crystal  case  functional  remark  result
Ba-doped, O-deficient tetragonal ZrO<sub>2</sub> (P42/nmc) with Ba on 3.12% of cation sites and compensating vacancies on 1.56% of O sites  film constrained in plane to the (001) net of the polar phase, biaxially strained by +1%, own lowest-energy orientation, alloy modeled by one Zr<sub>31</sub>BaO<sub>63</sub> SQS  HSE06 on r2SCAN+rVV10 geometries  not checked against measurements; the tetragonal cell is distorted, and is tetragonal only on average  computed band gap (counting any defect levels) 5.56 eV
pristine tungsten (110) substrate  N atom (in C6H17N3Si; bonded to 2 C and Si, and to W of the surface; N-C 1.47 Å, N-Si 1.92 Å, N-surface W 2.20 Å) of reacted SiH(NMe2)3 (split into C6H18N3Si (on W) and H (on W)), 0.88 nm⁻² coverage  RPBE ΔSCF on r2SCAN+rVV10 geometries  its lab check passed, but had no case like this; other products may be lower  core-level N 1s binding energy (from the Fermi level, calibrated to one measured line) 399.07 eV
amorphous InGaZnO4 of low density (4.75 g/cm³)  In atom (bonded to 4 O at 2.00 to 2.08 Å), defect-free, quenched sample 1  LAK on r2SCAN geometries  such values missed their lab check, which had only other elements; a learned potential made the glass  quadrupole coupling C_Q of ¹¹⁵In -270 MHz
amorphous SiO<sub>2</sub> with 4.1 OH per 100 Å² of surface  reaction O-H* + PCl3 → O-PCl2* + HCl, surface cell area 1.45 nm², p = 10 Pa  transition-state theory on r2SCAN+rVV10  this method missed its lab check on sticking probabilities; one patch of a glass that a learned potential made; the slab has a lower form  log10 of the net rate per site in s⁻¹, ignoring competing reactions (150 °C) -9.9; log10 of the net rate per site in s⁻¹, ignoring competing reactions (250 °C) -8.0; log10 of the net rate per site in s⁻¹, ignoring competing reactions (350 °C) -6.6; log10 of the net rate per site in s⁻¹, ignoring competing reactions (450 °C) -5.6
gaseous SiH2I  name: iodosilyl radical  binary-encounter-Bethe (BEB) theory on Hartree-Fock orbitals with an ωB97M-V threshold  not checked against measurements  total electron-impact ionization cross section at 70 eV 9.37 Å²; total electron-impact ionization cross section at 100 eV 8.52 Å²; total electron-impact ionization cross section at 200 eV 6.13 Å²; total electron-impact ionization cross section at 500 eV 3.34 Å²; total electron-impact ionization cross section at 1000 eV 1.96 Å²
alpha-Al<sub>2</sub>O<sub>3</sub>  Ir-for-Al substitution (Ir<sub>Al</sub>), net spin moment: 2 μB for charge -2, 1 μB for charge -3  HISS  one charge is never the lowest (negative U); the spin is unsure  mass-weighted displacement ΔQ between the charge states (-2/-3) 10.70 amu^½ Å; largest displacement of an atom between the charge states (-2/-3) 0.77 Å
IrCl(CO)<sub>3</sub>* + AlH<sub>2</sub>* → Ir(CO)<sub>3</sub>* + AlH<sub>2</sub>Cl* on Ir(111)  -  optB88-vdW//rev-vdW-DF2  this method puts whole depositions too far uphill; a bond is so stretched that an adsorbate may be little more than its pieces  reaction energy (each species adsorbed separately) -1.23 eV
Br-terminated Si(100)-(2×1), one Br per dimer atom  etch step (*Si)2(*SiBr)SiBr + HBr(g) → (*Si)(*SiBr)SiBr2 + *SiH (HBr breaking the Si-Si back bond), in-plane supercell area: 1.18 nm2  HSE06-D3(BJ)//r2SCAN+rVV10  r2SCAN+rVV10 missed its lab check on barriers; a higher saddle may lie on the way; other bonds change too  activation barrier (from the adsorbed state) 2.18 eV; transition-state energy (relative to the separated reactants) 1.96 eV; overall barrier (largest rise from any state to a later one) 2.18 eV
gas-phase dissociation MgCl(OMe)⁺ → Mg(OMe) + Cl⁺  -  ωB97M-V//ωB97X-D3(BJ)  not checked against measurements  dissociation energy at 0 K 8.40 eV
β-Si<sub>3</sub>N<sub>4</sub>  Ge-for-N substitution (Ge<sub>N</sub>), charge +2, spin 1/2, on the N site with 3 Si at a mean 1.73 Å, about C1 symmetry, nucleus: Ge with 1 N at 2.07 Å and 3 Si at 2.23 to 2.35 Å, part of the defect and with the most spin  r2SCAN on HSE06 geometries  this charge is never the stable one; the isotropic part lacks core polarization  isotropic ⁷³Ge hyperfine coupling a 22.7 MHz; axial ⁷³Ge hyperfine coupling b (A∥ = a + 2b) -26.3 MHz
a regular Hf-O bond near the interface of amorphous HfO2 on amorphous InGaZn4O7  0.9 Å into the amorphous HfO2 from interface 1, total charge 0, reaction: Hf-O + H2 → Hf-H + H-O  r2SCAN + harmonic transition-state theory  one path at one site in one model; only H's modes are counted; no tunnelling; not checked against measurements  kinetic isotope effect on the reverse rate, hydrogen over deuterium (at 125 °C) 2.4; kinetic isotope effect on the reverse rate, hydrogen over deuterium (at 400 °C) 1.8
amorphous TiO<sub>2</sub> with 4.1 OH per 100 Å² of surface  MoOF4 adsorbed, 1.46 nm² periodic slab model  rev-vdW-DF2//r2SCAN+rVV10  not checked against measurements; one patch of a glass that a learned potential made  molecular adsorption energy (negative if bound) -1.13 eV
the aqueous cleavage of the Si-H bond of Si(OSiH3)(SiH3)2-H (a cluster model of silicon's native oxide) by HF2⁻  3 further explicit waters, etchant at 1 mol/L, associative path  B3LYP-D4/C-PCM  this method missed its lab check; rough, as its top isn't a saddle  Gibbs energy rise at 25 °C (between the two points that set ωB97M-V's barrier) 86.6 kJ/mol
rock salt MgO  Pt in an interstitial position (Pt<sub>i</sub>)  HSE06  a lower state may be missing; a charge may not be stable; this method missed its lab check on levels  emission width at 300 K (electron capture at charge +1) 0.79 eV
gas-phase dissociative electron attachment e⁻ + HfCp2Me2 → HfCpMe2 + Cp⁻  -  PBE0-D3(BJ)//ωB97X-D3(BJ)  not checked against measurements  thermochemical threshold energy at 0 K 2.63 eV
one F atom replacing one O atom in amorphous In-Zn oxide (In:Zn atomic ratio 1:2)  defect charge +1, fluoride anion with one Zn–F bond of 2.11 Å and two In–F bonds of 2.15 and 2.21 Å  r²SCAN  a learned potential made the glass  highest harmonic wavenumber of the defect's atoms, with the host held 394 cm-1; Bader charge of that F -0.80 e
the Σ11 (441)/(-2-25)[1-10] asymmetric tilt grain boundary in CsCl-type IrAl  -  r²SCAN  not checked against measurements  grain boundary energy 1.509 J/m²; excess volume per area 0.60 Å
coherent rutile TiO<sub>2</sub>/HfO<sub>2</sub> multilayer with periodic (001) stacking  alternating 2 and 1 cation layers, stress-free, space group P21/c  GGA-PBEsol  not checked against measurements; the rutile cell can't hold a distortion that may lower it; functionals give different space groups  computed band gap 2.25 eV
aqueous cleavage of the Si-Cl bond of Si(OSiH3)2(OH)-Cl (a cluster model of SiO2 with leftover Cl) by acid hydrolysis with H3O⁺  3 additional explicit H₂O, etchant at 1 mol L⁻¹, associative reaction path  PBE0-D3(BJ)/SMD//B3LYP-D4  this method missed its lab check; the change with temperature is unreliable; probably too high, as the hydronium must stay beside the bond  log10 of the Eyring rate per bond in s⁻¹ (80 °C, 1 mol/L of etchant) 0.7; log10 of the Eyring rate per bond in s⁻¹ (160 °C, 1 mol/L of etchant) 0.9
Al,Ge-codoped t-Hf<sub>0.5</sub>Zr<sub>0.5</sub>O<sub>2</sub> (P42/nmc) with 12.5% Al and 6.25% Ge on the cation sublattice and 3.12% of O sites vacant for charge compensation  fully relaxed Hf<sub>13</sub>Zr<sub>13</sub>Al<sub>4</sub>Ge<sub>2</sub>O<sub>62</sub> supercell, one special quasi-random structure  r2SCAN+rVV10  not checked against measurements; the tetragonal cell is distorted, and is tetragonal only on average  Hill bulk modulus 197 GPa; Hill shear modulus 82 GPa
decomposition of adsorbed COH to adsorbed OH and adsorbed atomic carbon on Ni/Si-terminated NiSi(111)  -  harmonic transition-state theory on rev-vdW-DF2  this method missed its lab check on barriers; the surface itself rearranges  log10 of the backward rate constant in s⁻¹ (300 °C, per site at unit coverages) -3.2
gaseous WCl(NH2)  name: amidochlorotungsten  PBE0-D3(BJ)//ωB97X-D3(BJ)  the singlet is spin-contaminated, so the true gap may differ much; a ground state's spin is unsure  electronic energy of the singlet relative to the quintet 0.75 eV
RuSi(110) (CsCl prototype, Ru/Si termination) with F on one Si site 2.1 Å deep  -  r2SCAN+rVV10 on rescaled rev-vdW-DF2 geometries  the same calculation in rev-vdW-DF2 missed its lab check on pure metals  substitution energy (F taken from gaseous HF minus ½ H2, Si returned to solid Si) 4.23 eV; segregation energy (from the like site 4.2 Å deep, negative if this site is favored) 0.45 eV
gaseous TiCl4(NCMe)⁻  doublet, in loosely held pieces, anion of: (acetonitrile)tetrachlorotitanium  ωB97X-D3(BJ)  -  shortest Ti-Cl distance 2.280 Å; Ti-N distance 6.482 Å